DFT results

Within rev-vdW-DF2, CCC* → C2* + C* on Si-terminated CoSi₂(111) (remark: the surface itself rearranges) is found to have a C-C distance in the transition state (breaking bond) of 2.18 Å, a magnitude of the transition state's imaginary frequency (rigid slab) of 417 cm-1, a net Bader charge on the adsorbate in the transition state of -3.46 e and a zero-point correction to the forward barrier of -0.06 eV.
Within rev-vdW-DF2, the reaction star-C4* → CCC* + C* on Al-terminated RuAl(100) (star-C4: three bare carbon atoms around a fourth) is found to have a C-C distance in the transition state (breaking bond) of 1.92 Å, a magnitude of the transition state's imaginary frequency (rigid slab) of 249 cm-1, a net Bader charge on the adsorbate in the transition state of -4.71 e and a zero-point correction to the forward barrier of -0.06 eV.
Within rev-vdW-DF2, CHCO(ads) → CH(ads) + CO(ads) on Ru(101̄1) is found to have a C-C distance in the transition state (breaking bond) of 1.73 Å, a magnitude of the transition state's imaginary frequency (rigid slab) of 277 cm-1, a net Bader charge on the adsorbate in the transition state of -0.73 e and a zero-point correction to the forward barrier of -0.05 eV.
Within rev-vdW-DF2, the reaction chain-C6* → CCCC* + C2* on Al/Rh-terminated RhAl(110) (chain-C6: a chain of bare carbon atoms) is found to have a C-C distance in the transition state (breaking bond) of 1.93 Å, a magnitude of the transition state's imaginary frequency (rigid slab) of 515 cm-1, a net Bader charge on the adsorbate in the transition state of -2.56 e and a zero-point correction to the forward barrier of -0.06 eV.
Within rev-vdW-DF2, cyclo[CCHCHCHCH]* → CHCHCHCHC* on Rh(111) is found to have a C-C distance in the transition state (breaking bond) of 1.98 Å, a magnitude of the transition state's imaginary frequency (rigid slab) of 454 cm-1, a net Bader charge on the adsorbate in the transition state of -0.39 e and a zero-point correction to the forward barrier of -0.07 eV.
CH₃CO(ads) → CH₃(ads) + CO(ads) on Co(0001) was studied in rev-vdW-DF2, where its C-C distance in the transition state (breaking bond) equals 1.85 Å, its magnitude of the transition state's imaginary frequency (rigid slab) equals 442 cm-1, its net Bader charge on the adsorbate in the transition state equals -0.49 e and its zero-point correction to the forward barrier equals -0.07 eV.
Within rev-vdW-DF2, CH₃C* → CH₃* + C* on Si-terminated NiSi₂(111) (remark: a stray imaginary mode, so a lower structure may lie near) is found to have a C-C distance in the transition state (breaking bond) of 2.08 Å, a magnitude of the transition state's imaginary frequency (rigid slab) of 512 cm-1, a net Bader charge on the adsorbate in the transition state of -1.56 e and a zero-point correction to the forward barrier of -0.11 eV.
Within rev-vdW-DF2, the reaction CH3CH* → CH3* + CH* on Mo/N-terminated β-Mo2N(001) is found to have a C-C distance in the transition state (breaking bond) of 1.96 Å, a magnitude of the transition state's imaginary frequency (rigid slab) of 546 cm-1, a net Bader charge on the adsorbate in the transition state of -0.91 e and a zero-point correction to the forward barrier of -0.04 eV.
Within rev-vdW-DF2, the reaction cyclo[CCCHCHCH]* → CCHCHCHC* on Si-terminated C49-TiSi2(021) (axes a < c < b) (remark: a much lower path may exist) is found to have a C-C distance in the transition state (breaking bond) of 1.97 Å, a magnitude of the transition state's imaginary frequency (rigid slab) of 367 cm-1, a net Bader charge on the adsorbate in the transition state of -1.85 e and a zero-point correction to the forward barrier of -0.05 eV.
cyclo[CCHCHCHCH]* → CHCHCHCHC* on Ir(211) was studied in rev-vdW-DF2, where its C-C distance in the transition state (breaking bond) equals 2.01 Å, its magnitude of the transition state's imaginary frequency (rigid slab) equals 393 cm-1, its net Bader charge on the adsorbate in the transition state equals -0.47 e and its zero-point correction to the forward barrier equals -0.05 eV.
Within rev-vdW-DF2, CHCO(ads) → CH(ads) + CO(ads) on Ni(111) is found to have a C-C distance in the transition state (breaking bond) of 1.80 Å, a magnitude of the transition state's imaginary frequency (rigid slab) of 301 cm-1, a net Bader charge on the adsorbate in the transition state of -0.68 e and a zero-point correction to the forward barrier of -0.04 eV.
CCCC* → 2 C2* on Al/Ir-terminated IrAl(110) was studied in rev-vdW-DF2, where its C-C distance in the transition state (breaking bond) equals 2.09 Å, its magnitude of the transition state's imaginary frequency (rigid slab) equals 184 cm-1, its net Bader charge on the adsorbate in the transition state equals -2.48 e and its zero-point correction to the forward barrier equals -0.05 eV.
the elementary step CCCC* → CCC* + C* on the silicon-terminated (011) surface of PtSi (indexed with b < a < c) was studied in rev-vdW-DF2 (remark: the surface itself rearranges), where its C-C distance in the transition state (breaking bond) equals 2.02 Å, its magnitude of the transition state's imaginary frequency (rigid slab) equals 366 cm-1, its net Bader charge on the adsorbate in the transition state equals -2.92 e and its zero-point correction to the forward barrier equals -0.07 eV.
Within rev-vdW-DF2, C₂H₂* → 2 CH* on Ni/Si-terminated NiSi(111) is found to have a C-C distance in the transition state (breaking bond) of 2.11 Å, a magnitude of the transition state's imaginary frequency (rigid slab) of 358 cm-1, a net Bader charge on the adsorbate in the transition state of -2.56 e and a zero-point correction to the forward barrier of -0.08 eV.
Within rev-vdW-DF2, splitting of chemisorbed or physisorbed CHCHCHCHCHCHCCH into CHCHCHCHCCH* + C₂H₂* on aluminum-terminated θ-CuAl₂(001) (remark: the surface itself rearranges) is found to have a C-C distance in the transition state (breaking bond) of 2.22 Å, a magnitude of the transition state's imaginary frequency (rigid slab) of 217 cm-1, a net Bader charge on the adsorbate in the transition state of -5.02 e and a zero-point correction to the forward barrier of -0.08 eV.
Within rev-vdW-DF2, the reaction CH₃NCC(CH₂)O* → CH₃NC* + CH₂CO* on Ni-terminated δ-Ni₂Si(100) (axes b < a < c) is found to have a C-C distance in the transition state (breaking bond) of 2.10 Å, a magnitude of the transition state's imaginary frequency (rigid slab) of 241 cm-1, a net Bader charge on the adsorbate in the transition state of -0.47 e and a zero-point correction to the forward barrier of -0.09 eV.
the reaction CCCC* → 2 C2* on Si-terminated Mo3Si(110) was studied in rev-vdW-DF2, where its C-C distance in the transition state (breaking bond) equals 2.08 Å, its magnitude of the transition state's imaginary frequency (rigid slab) equals 431 cm-1, its net Bader charge on the adsorbate in the transition state equals -3.60 e and its zero-point correction to the forward barrier equals -0.06 eV.
CHCH(C)O(a) → CHCHO(a) + C(a) on the molybdenum (111) surface was studied in rev-vdW-DF2, where its C-C distance in the transition state (breaking bond) equals 2.22 Å, its magnitude of the transition state's imaginary frequency (rigid slab) equals 252 cm-1, its net Bader charge on the adsorbate in the transition state equals -2.24 e and its zero-point correction to the forward barrier equals -0.04 eV.
CHCHCHCCCH* → CHCHCHCC* + CH* on hex. MoSi₂(101̄1) (Si-term.) was studied in rev-vdW-DF2, where its C-C distance in the transition state (breaking bond) equals 2.92 Å, its magnitude of the transition state's imaginary frequency (rigid slab) equals 213 cm-1, its net Bader charge on the adsorbate in the transition state equals -4.02 e and its zero-point correction to the forward barrier equals -0.07 eV.
the reaction cyclo[CCCHCHCH]* → CCHCHCHC* on Sc/Si-terminated ScSi(010) (axes c < a < b) was studied in rev-vdW-DF2, where its C-C distance in the transition state (breaking bond) equals 2.23 Å, its magnitude of the transition state's imaginary frequency (rigid slab) equals 395 cm-1, its net Bader charge on the adsorbate in the transition state equals -2.51 e and its zero-point correction to the forward barrier equals -0.07 eV.
Within rev-vdW-DF2, the reaction chain-C6* → CCCCC* + C* on Al/Ni-terminated NiAl(110) (chain-C6: a chain of bare carbon atoms) is found to have a C-C distance in the transition state (breaking bond) of 2.07 Å, a magnitude of the transition state's imaginary frequency (rigid slab) of 287 cm-1, a net Bader charge on the adsorbate in the transition state of -3.51 e and a zero-point correction to the forward barrier of -0.03 eV.
CCCHCO(ads) → CHCO(ads) + C2(ads) on W(110) was studied in rev-vdW-DF2, where its C-C distance in the transition state (breaking bond) equals 1.78 Å, its magnitude of the transition state's imaginary frequency (rigid slab) equals 311 cm-1, its net Bader charge on the adsorbate in the transition state equals -2.62 e and its zero-point correction to the forward barrier equals -0.06 eV.
CCN* → CN* + C* on Si-terminated NbSi₂(101̄2) was studied in rev-vdW-DF2 (remark: the surface itself rearranges), where its C-C distance in the transition state (breaking bond) equals 1.97 Å, its magnitude of the transition state's imaginary frequency (rigid slab) equals 329 cm-1, its net Bader charge on the adsorbate in the transition state equals -2.66 e and its zero-point correction to the forward barrier equals -0.07 eV.